Simulation summary

formula	symmetry	case	functional	mean outward shift of the defect site's first shell of neighbours [Å]	largest shift of a host atom [Å]
Ba2Mg	I4/mcm	neutral Ba vacancy, 24-atom cell	GGA-PBEsol	-0.045	0.457
TiNbCN	P4/mmm	neutral N-on-C antisite, 32-atom cell	r²SCAN	0.050	0.057